Simulation summary

gaseous IrCl3(OH)⁻, triplet, anion of: trichloro(hydroxo)iridium by PBE0-D3(BJ)//ωB97X-D3(BJ) (remark: the singlet is spin-contaminated, so the true gap is probably about twice this) → electronic energy difference (singlet minus triplet) 0.27 eV
amorphous indium gallium zinc oxide with an atomic ratio of In:Ga:Zn = 1:2:1, O atom (bonded to 1 In, 1 Ga and 1 Zn; to 2 In and 1 Ga without the defect; 2.75 Å from the defect) at an O vacancy holding two H (charge +2; as one H on metal and a hydroxyl; the missing O was bonded to 2 In, 1 Ga and 1 Zn; nearest metals Zn at 2.0 Å, Ga at 2.1 Å, In at 2.5 Å, In at 2.9 Å and Ga at 3.2 Å) by LAK on r2SCAN geometries (remark: such values missed their lab check; a learned potential made the glass) → ¹⁷O quadrupolar coupling constant C_Q 3.33 MHz
zinc-blende GaP (F-43m), Li migration by the interstitial mechanism, path: the lowest for long-range travel, charge +1 by DFT-HSE06 (remark: not checked against measurements) → lowest eigenvalue of the saddle-point elastic dipole tensor relative to the orientation-averaged ground state (positive for lattice expansion) -0.9 eV, intermediate principal value of the saddle-point elastic dipole tensor relative to the orientation-averaged ground state (positive = expansive) 2.1 eV, largest eigenvalue of ΔP_ij = P_ij(saddle) − ⟨P_ij(ground state)⟩ averaged over orientations (positive for lattice expansion) 2.1 eV
F-terminated Ge dangling bond (Ge2O≡Ge-F) near the SiO2/Ge(001) interface, 0.6 Å on the germanium side of interface no. 1 by HISS (remark: one site in one model; the site was built around H, so may be tight; a lower structure may be missing; not checked against measurements) → energy of the passivation reaction with respect to free F2 molecules, for a Fermi level at the center of the Ge bandgap (negative values exothermic) -4.21 eV, defect passivation energy with HF as the reactant and 1/2 H2 as the byproduct (Fermi energy at the center of the germanium bandgap, negative if exothermic) -1.17 eV
wurtzite AlN with Lu on 8.33% of the cation sites, (0001) film at 0% biaxial strain, one quasi-random Al44Lu4N48 cell by r2SCAN+rVV10 → ECN of Al 4.0, mean interatomic distance from Al to its bonded neighbors 1.897 angstrom, ECN of Lu 4.0, mean interatomic distance from Lu to its bonded neighbors 2.137 angstrom, ECN of N 3.9, mean interatomic distance from N to its bonded neighbors 1.905 angstrom
one Co atom on free-standing monolayer h-BN with a 21.8° tilt boundary of pentagons and heptagons, with B-B bonds by RPBE on r2SCAN+rVV10 geometries (remark: not checked against measurements; assumes that the spin changes freely) → energy barrier for penetration through the sheet from above, measured from the landing site 1.25 eV, penetration barrier from below, relative to the landing site 0.79 eV
In2O3 (amorphous), O atom (neighbours In at 2.12 Å (which has 5 O), In at 2.22 Å (5 O), In at 2.24 Å (5 O), In at 2.50 Å (6 O); 3.56 Å from the defect) at an O vacancy holding one H (charge 0; as H on metal; the missing O was bonded to 3 In; nearest metals In at 2.1 Å, In at 2.5 Å, In at 2.5 Å, In at 3.3 Å and In at 3.6 Å) by HSE06 on r2SCAN geometries (remark: not checked against measurements; a learned potential made the glass; it may ionize in a larger cell; this form is never the stable one in HSE06) → isotropic hyperfine interaction constant of the ¹⁷O nucleus -43.2 MHz, ¹⁷O hyperfine coupling A_xx (smallest-magnitude principal value) -33.8 MHz, ¹⁷O hyperfine tensor eigenvalue of second-largest magnitude -34.3 MHz, largest-magnitude ¹⁷O A-tensor principal component -61.4 MHz
In-Zn-O in the amorphous phase (In:Zn at. ratio 2:1), O atom (bonded to 3 In and 1 Zn at 1.99 to 2.20 Å), melt-quench model no. 1, without defects by r2SCAN with semicore states (remark: such values missed their lab check; a learned potential made the glass) → ¹⁷O quadrupolar coupling constant C_Q 1.84 MHz
AlN(10-10), with one OH on each top Al and one H on each top N, after adsorbing 1.1 HF per nm², periodic surface cell, 0.93 nm² in area by HSE06//r2SCAN+rVV10 (remark: a rebuilt layer, which a real surface needn't reach; the starting surface has a lower form) → valence band maximum of the slab's upper half relative to vacuum -6.06 eV, LUMO energy of the top half of the slab with respect to the vacuum level -1.02 eV
amorphous indium gallium zinc oxide with an atomic ratio of In:Ga:Zn = 4:1:1, In atom (bonded to 5 O; to 6 O without the defect; 2.45 Å from the defect) at an O vacancy (charge +2; the missing O was bonded to 2 In and 2 Ga; nearest metals Ga at 2.2 Å, In at 2.3 Å, In at 2.5 Å, Ga at 2.8 Å and Zn at 3.3 Å) by LAK on r2SCAN geometries (remark: such values missed their lab check, which had only other elements; a learned potential made the glass; includes a lasting rearrangement of the glass) → ¹¹⁵In NQCC (C_Q) 231 MHz
Al1 Rh1 (Pm-3m, No. 221), Pt on Al's site at the antiphase boundary on (110), R = 1/2[1-11], after in-plane sliding away from the ideal structure by RPBE on r2SCAN geometries (remark: not checked against measurements; the reference site may not be converged) → segregation energy at the site closest to the fault plane (negative = bound) -0.153 eV
gas-phase dissociation Ti(C5Me5)(OMe)2⁺ → Ti(OMe)2⁺ + C5Me5 by ωB97M-V//ωB97X-D3(BJ) (remark: not checked against measurements) → energy of dissociation at 0 K 4.22 eV
gas-phase dissociative ionization e⁻ + GaMe(tBu) → Ga(tBu)⁺ + CH3 + 2 e⁻ by B2GP-PLYP-D3(BJ)//ωB97X-D3(BJ) (remark: not checked against measurements) → thermochemical onset at 0 K 8.20 eV
polar orthorhombic (Pca21) ZrO2 with Ga on 6.25% of the cation sites and compensating vacancies on 1.56% of the O sites, stress-free, one quasi-random Zr30Ga2O63 cell, single domain, axis 1 the long one and 3 along the polarization as counted from fluorite by DFT-r2SCAN (remark: not checked against measurements) → C11 301 GPa, C22 376 GPa, C33 387 GPa, C23 129 GPa, C13 93 GPa, C12 117 GPa
Ta (Im-3m), Ag on Ta's site by RPBE on r2SCAN geometries (remark: not checked against measurements) → Ag defect formation energy (reference: elemental bulk Ag) 0.76 eV
amorphous TiO2 surface bearing 4.1 OH groups per nm², bis(ethylcyclopentadienyl)ruthenium adsorbed on a full inhibitor layer of bis(dimethylamino)dimethylsilane (bound by SiMe2(NMe2)2 + H* → SiC4H12N* + C2H7N; 2.0 per nm²), 1.46 nm² of surface per supercell by r2SCAN+rVV10 (remark: not checked against measurements; one patch of a glass that a learned potential made) → energy of molecular adsorption, with negative values meaning bound -0.82 eV